trigonal MgFeInS4 in P3m1 by DFT-r2SCAN => density 3.39 g/cm³, energy above competing phases 63 meV/atom, cohesive energy 3.83 eV/atom
lithium fluoride by r²SCAN+rVV10 => net moment 0.00 μB per atom